## Hf5TiMo2C4N4 (space group C2)
DFT-PBEsol results
near-Fermi-level density of states (DOS, window half-width ≈ 0.4 eV): 0.344 states/eV per atom
ΔE_mix vs. Imm2 Ti3MoC2N2 and Imm2 Hf3MoC2N2: 17.79 meV per atom

## AlGaPd (space group I4mm), substitutional Sn on the Ga site, 1/9 substitution
HISS results
near-Fermi-level density of states (DOS, window half-width ≈ 0.4 eV): 0.180 states/eV per atom

## Sn4S5Te3 (space group P3m1)
r²SCAN+D3(BJ) results
near-Fermi-level density of states (DOS, window half-width ≈ 0.4 eV): 0.251 states/eV per atom

## VW3S7Se (space group Pm), neutral S monovacancy (site 4 of 7), periodic cell with 24 atoms
GFN1-xTB (tight binding) results
remark: doubtful: it relaxed to a cell whose proportions differ from the given one's by over 8%
near-Fermi-level density of states (DOS, window half-width ≈ 0.4 eV): 0.455 states/eV per atom